Calculated properties

PtS₂/PtTe₂ van der Waals heterostructure by HSE06 with r2SCAN's spin-orbit shift → calculated bandgap of PtTe₂ 0.646 eV, calculated bandgap of PtS₂ 2.62 eV
cubic TiC(100)/cubic Hg₃S₂Cl₂(100) junction by r2SCAN+rVV10 (remark: this method failed a lab check: work of separation) → W_sep 0.668 J/m²
BaIr/Al₂O₃ by r2SCAN with HSE06 band edges (remark: a learned potential made the glass; doubtful) → Schottky barrier height for holes 4.81 eV
Si₁₋ₓGeₓ (x = 0.90625)/GaAs₁₋ₓSbₓ (x = 0.25) on In₀.₁₂₅Ga₀.₈₇₅As(110) by HSE06 + SOC (remark: this method failed a lab check: barrier for electrons) → conduction band offset Ec(GaAs₀.₇₅Sb₀.₂₅) − Ec(Si₀.₀₉₃₇₅Ge₀.₉₀₆₂₅) 0.125 eV
Sr/SiO₂ by r²SCAN (remark: a learned potential made the glass) → effective workfunction Φ_eff 2.78 eV, vacuum WF of the gate electrode with the dielectric removed 2.56 eV
monoclinic ZrO₂(110)/monoclinic Zn₂V₂O₇(110) junction by r2SCAN+rVV10 → W_sep 1.47 J/m², shortest interatomic distance across the interface 1.91 Å, interfacial dipole energy -0.947 eV
La₃Au/Al₂O₃ by r²SCAN (remark: a learned potential made the glass; this method failed a lab check: effective work function on HfO₂) → effective workfunction Φ_eff 3.40 eV
LuMo₂SiC (space group Cmcm, No. 63) by r²SCAN → modulus of rigidity 74 GPa, E 193 GPa
SrCdAsF (space group P4/nmm) by r2SCAN+rVV10 → bulk modulus 57 GPa
cubic CaS(100)/cubic ScF₃(100) heterointerface by r2SCAN+rVV10 with HSE06 band edges → valence band offset Ev(CaS) − Ev(ScF₃) 4.51 eV, conduction band offset Ec(CaS) − Ec(ScF₃) -0.886 eV
cubic SrF₂(110)/orthorhombic SrGd₂O₄(001) junction, fit 2 by r2SCAN+rVV10 → W_sep 0.873 J/m², shortest interatomic distance across the interface 2.30 Å, interfacial dipole energy -1.25 eV
La on BAs(001) by r2SCAN with HSE06 band edges (remark: this method failed a lab check: a barrier's change between two contacts on one III–V crystal; this method failed a lab check: a barrier's change between two nitrides or other such compounds on Si or Ge) → Schottky barrier height for electrons 1.17 eV, Schottky barrier height for holes 0.592 eV
hexagonal BN(0001)/rhombohedral YOF(0001) junction by r2SCAN+rVV10 → W_sep 0.313 J/m², shortest interatomic distance across the interface 2.84 Å, interfacial dipole energy -0.169 eV
fcc Au(100)/defect chalcopyrite ZnIn₂Se₄(100) junction by r2SCAN+rVV10 (remark: this method failed a lab check: work of separation) → W_sep 0.898 J/m²
rhombohedral KLaO₂(101̄4)/rhombohedral RbNdO₂(101̄4) junction by r2SCAN+rVV10 → W_sep 1.32 J/m², shortest interatomic distance across the interface 2.44 Å, interfacial dipole energy 0.0203 eV
cubic RbCl(110)/zircon-type HfSiO₄(100) junction, fit 3 by r2SCAN+rVV10 → W_sep 0.477 J/m², shortest interatomic distance across the interface 2.58 Å, interfacial dipole energy -1.42 eV
Ni(111) on CaO(001) (rock salt structure) by r2SCAN+rVV10 → metal–substrate distance 2.45 Å
HfTe₂ contact to 1L-antimonene by r2SCAN+rVV10 → unrelaxed work of separation W_sep 0.236 J/m², interlayer spacing at the contact 3.55 Å, WF of the contact 4.88 eV, sheet-induced vacuum level shift -0.0312 eV
BiGaGe₁₀O₂₄ (space group Cmm2, No. 35) by r²SCAN → enthalpy of formation -1.72 eV atom⁻¹
HfZr2O3 (space group P-62m) by r²SCAN → magnetic moment per atom 0.00 μB per atom
TiO₂(110) (P4₂/mnm)/half-Heusler YPtSb(110) junction by r2SCAN+rVV10 → W_sep 1.43 J/m², shortest interatomic distance across the interface 2.12 Å, interfacial dipole energy 1.30 eV
Mo(110) on ZrSiO4(100) (zircon structure) by r2SCAN+rVV10 (remark: this method failed a lab check: a work of adhesion's change between two substrates) → W_sep 1.28 J/m², work of adhesion Wad (at most 2γ_metal) 1.28 J/m², Young–Dupré contact angle 128 °
Li₂SrSiO₄ (lithium strontium orthosilicate) (space group I4̄2m, No. 121) by r²SCAN → magnetic moment per atom 0.00 μB per atom
LaPO₄(010)–Pt(001) interface by r2SCAN+rVV10 (remark: this method failed a lab check: a work of adhesion's change between two substrates) → W_sep 0.770 J/m², work of adhesion Wad (at most 2γ_metal) 0.766 J/m², Young–Dupré contact angle 134 °
Fm-3m Pt(111) on F-43m CdS(111)B, fit 2 by r2SCAN+rVV10 → shortest interatomic distance across the interface 2.39 Å, interfacial dipole energy 0.505 eV
anti-bixbyite Mg₃P₂(110)/cubic InP(110) heterointerface by r2SCAN+rVV10 with HSE06 band edges → valence band offset Ev(Mg₃P₂) − Ev(InP) -0.475 eV, conduction band offset Ec(Mg₃P₂) − Ec(InP) 0.374 eV
TaV₂Al (space group Fm3̄m, No. 225) by r²SCAN → mean atomic volume 15.4 Å³/atom
HfSi (hafnium monosilicide) (space group Cmcm, No. 63) by r²SCAN → modulus of rigidity 102 GPa, E 253 GPa
Cmc21 Y3GaO6(110) on R-3m CdCN2(01-12) by r2SCAN+rVV10 → W_sep 1.12 J/m², shortest interatomic distance across the interface 2.31 Å, interfacial dipole energy -0.710 eV
HfS₂/MoₓW₁₋ₓSe₂ (x = 0.25) van der Waals heterostructure by r2SCAN+rVV10 → E_bind 15.7 meV Å⁻², d_int 3.45 Å, interface dipole potential step 0.0691 eV
NiSi₂(110) contact to 1L-MoSSe (S side down) by r2SCAN+rVV10 with HSE06 band edges (remark: this method failed a lab check: a barrier's change between two contacts, against spectra) → Schottky barrier height for electrons 0.641 eV, Schottky barrier height for holes 1.31 eV
Hf6NiAlSb (space group P-6) by r²SCAN → enthalpy of formation -0.46 eV atom⁻¹